reaction SiHBr* → SiH* + Br* on Si-terminated ZrSi2(021) (axes c < a < b)
functional: rev-vdW-DF2
breaking Si-Br bond distance at the TS: 2.70 Å
ν_imag of the transition state (magnitude, slab frozen): 83 cm-1
q_ads(TS), net Bader charge: -0.54 e
ZPVE correction to the forward barrier height: -0.02 eV

SiBr2Cl2* → SiBrCl2* + Br* on the Si-terminated tetragonal MoSi2(112) surface
functional: rev-vdW-DF2
breaking Si-Br bond distance at the TS: 2.29 Å
ν_imag of the transition state (magnitude, slab frozen): 72 cm-1
q_ads(TS), net Bader charge: -0.30 e
ZPVE correction to the forward barrier height: -0.02 eV

elementary step SiBr2(CH3)2* + * → SiBr(CH3)2* + Br* on Mo(110)
functional: rev-vdW-DF2
remark: the barrier may be too low, as DFT didn't follow the whole path
breaking Si-Br bond distance at the TS: 2.45 Å
ν_imag of the transition state (magnitude, slab frozen): 94 cm-1
q_ads(TS), net Bader charge: -0.22 e
ZPVE correction to the forward barrier height: -0.02 eV

SiBrCl* → SiCl* + Br* on the Si-terminated tetragonal WSi2(112) surface
functional: rev-vdW-DF2
breaking Si-Br bond distance at the TS: 2.44 Å
ν_imag of the transition state (magnitude, slab frozen): 32 cm-1
q_ads(TS), net Bader charge: -0.32 e
ZPVE correction to the forward barrier height: -0.01 eV

SiBr2* → SiBr* + Br* on C49 TiSi2(021) (Si-terminated, a < c < b setting)
functional: rev-vdW-DF2
remark: the surface itself rearranges
breaking Si-Br bond distance at the TS: 2.73 Å
ν_imag of the transition state (magnitude, slab frozen): 90 cm-1
q_ads(TS), net Bader charge: -0.50 e
ZPVE correction to the forward barrier height: -0.02 eV

the reaction SiBr2I* → SiBrI* + Br* on Si-terminated NbSi2(10-12)
functional: rev-vdW-DF2
breaking Si-Br bond distance at the TS: 2.71 Å
ν_imag of the transition state (magnitude, slab frozen): 68 cm-1
q_ads(TS), net Bader charge: -0.59 e
ZPVE correction to the forward barrier height: -0.01 eV

the reaction SiBrCH3* → SiCH3* + Br* on Si-terminated TiSi(210) (axes b < c < a)
functional: rev-vdW-DF2
breaking Si-Br bond distance at the TS: 2.96 Å
ν_imag of the transition state (magnitude, slab frozen): 35 cm-1
q_ads(TS), net Bader charge: -0.67 e
ZPVE correction to the forward barrier height: -0.02 eV

the reaction SiBrCl2* → SiCl2* + Br* on Si-terminated TaSi2(10-12)
functional: rev-vdW-DF2
breaking Si-Br bond distance at the TS: 3.15 Å
ν_imag of the transition state (magnitude, slab frozen): 54 cm-1
q_ads(TS), net Bader charge: -0.65 e
ZPVE correction to the forward barrier height: -0.01 eV

cleavage of bromine from surface-bound SiBrCl, with SiCl and Br both staying adsorbed, on Mo3Si(110) terminated by silicon
functional: rev-vdW-DF2
breaking Si-Br bond distance at the TS: 2.94 Å
ν_imag of the transition state (magnitude, slab frozen): 140 cm-1
q_ads(TS), net Bader charge: -0.49 e
ZPVE correction to the forward barrier height: -0.02 eV